Computed values

| Crystal | System | Method | Remark | Result |
|---|---|---|---|---|
| molybdenum thermal ALD on the Mo(111) surface by alternating MoO2I2 and N2H4 pulses | doses: 10 Pa for 2 s then 100 Pa for 10 s, with 5 s purges | a mean-field microkinetic model on RPBE//rev-vdW-DF2 (worse than guessing on published processes) | this model missed its lab check; a real surface may go on oxidising; saturation is unsure, as dense layers rebuild the surface; no growth of Mo; that may be false, as this functional puts deposition too far uphill | net growth per cycle (GPC) of Mo at 100 °C 0.00 atoms/nm²; net growth per cycle (GPC) of Mo at 200 °C 0.00 atoms/nm²; net growth per cycle (GPC) of Mo at 300 °C 0.00 atoms/nm²; net growth per cycle (GPC) of Mo at 400 °C -0.064 atoms/nm² |
| AB-type thermal ALD of MoSi2 on silicon-terminated hexagonal MoSi2(10-11) (A = MoCl4, B = SiH2I2) | doses: 10 Pa for 2 s then 100 Pa for 10 s, with 5 s purges | a mean-field microkinetic model on r²SCAN+rVV10//rev-vdW-DF2 (worse than guessing on published processes) | this model missed its lab check; some by-products' volatility is assumed; saturation is unsure, as dense layers rebuild the surface; self-limited growth, off the film's composition | net growth per cycle (GPC) of Mo at 300 °C 0.62 atoms/nm²; net growth per cycle (GPC) of Si at 300 °C 0.23 atoms/nm² |
| thermal ALD of Mo5Si3 on Si-terminated Mo5Si3(110) from Mo(CO)6, then SiH2I2 | doses: 10 Pa for 2 s then 100 Pa for 10 s, with 5 s purges | a mean-field microkinetic model on r²SCAN+rVV10//rev-vdW-DF2 (worse than guessing on published processes) | this model missed its lab check; growth from the precursor alone may be false; the model has no sink for the precursor's carbon, so any that stays limits growth; some by-products' volatility is assumed; no growth of Mo5Si3, with solid SiC favoured; that may be false, as this functional puts deposition too far uphill | net growth per cycle (GPC) of Mo at 100 °C 0.00 atoms/nm²; net growth per cycle (GPC) of Si at 100 °C 0.00 atoms/nm²; net growth per cycle (GPC) of Mo at 200 °C 0.00 atoms/nm²; net growth per cycle (GPC) of Si at 200 °C 0.00 atoms/nm²; net growth per cycle (GPC) of Mo at 300 °C 0.059 atoms/nm²; net growth per cycle (GPC) of Si at 300 °C 0.12 atoms/nm² |